Computed values

Ag2F6Pd (space group No. 136) by r2SCAN + spin-orbit coupling (remark: The undoped crystal's own electrons and holes change the coefficient by 10 μV/K or more up to 10¹⁸ per cm³ at 600 K and up to 10²⁰ at 900 K, and the second set's often at heavier doping and lower temperature too. Those values, of which some even have their sign reversed, hang on the gap, and on giving electrons and holes the same relaxation time. r2SCAN usually makes a gap too narrow. HSE06 gives these bands a gap of 1.92 eV; The holes are so heavy that they may hop rather than move in bands, which the calculation assumes) -> undoped Seebeck coefficient (a, 600 K) -691 μV/K, undoped Seebeck coefficient (a, 900 K) -481 μV/K, undoped Seebeck coefficient (c, 600 K) 962 μV/K, undoped Seebeck coefficient (c, 900 K) 701 μV/K